First-principles data

HSE06+D3(BJ) predicts that alpha-KHF2 [I4/mcm] (+1.5% uniaxial strain along [110], other dimensions held) has a calculated band gap of 9.30 eV.